crystal  space group  theory  remark  result
BaMnSO  P21/m, no. 11  vdW-DF-C09  -  magnetic moment 0.00 μB/atom
Hf2Nb5  R-3m, no. 166  SevenNet-l3i5 (machine-learned potential)  doubtful: it relaxed to a cell whose proportions differ from the given one's by over 8%  lowest optical phonon at the zone centre (negative if imaginary) 76.56 cm⁻¹